First-principles data

GGA-PBEsol gives Ga₂Ge₂O₇ [#15] a ΔHf of -1.79 eV atom⁻¹. r2SCAN meta-GGA predicts that AlAuNb [#194] has a single-crystal elastic constant C33 of 243.6 GPa, a single-crystal elastic constant C44 of 79.03 GPa, a Poisson's ratio (Hill) of 0.310, a speed of sound (longitudinal, polycrystalline) of 5.064 km/s, an aggregate shear-wave velocity VS of 2.659 km/s and a θD^el of 346.4 K.